{"formula": "dried a-SiO₂ with strained, exposed Si atoms and 1.4 free OH groups per nm²", "case": "intact adsorbed trisilylamine, at a coverage of 0.69/nm²", "xc": "r²SCAN on r²SCAN+rVV10 geometries", "remark": "one small patch, and a learned potential made the glass; the surface is metastable, as it has a lower form; at best metastable, as a reacted form is lower", "shift of the vacuum level by the adsorbate (relative to the adsorbate-free surface) [eV]": -0.71}
{"formula": "amorphous Al2O3 with 7.2 OH per nm²", "case": "reacted SiH2 (turned into H3OSi (with OH from the slab, on Al)), coverage 0.90 per nm²", "xc": "r²SCAN on r²SCAN+rVV10 geometries", "remark": "one small patch, and a learned potential made the glass; the surface is metastable, as it has a lower form; other products may be lower", "shift of the vacuum level by the adsorbate (relative to the adsorbate-free surface) [eV]": -0.17}
{"formula": "H-covered Si(100)-p(2×1) with all dimers doubly occupied (one H per dimer Si)", "case": "intact adsorbed BH3, at a coverage of 0.85/nm²", "xc": "r²SCAN on r²SCAN+rVV10 geometries", "shift of the vacuum level by the adsorbate (relative to the adsorbate-free surface) [eV]": 0.26}
{"formula": "HfO₂(1̄11) (monoclinic, hydroxylated, 2.3 terminal OH nm⁻² + 2.3 bridging OH nm⁻²)", "case": "adsorbed product of the step O-H* + SiMe2(NMe2)2 → O-SiMe2(NMe2)* + HNMe2, at a coverage of 0.76/nm²", "xc": "r²SCAN on r²SCAN+rVV10 geometries", "remark": "the product may have lower forms", "shift of the vacuum level by the adsorbate (relative to the adsorbate-free surface) [eV]": -0.52}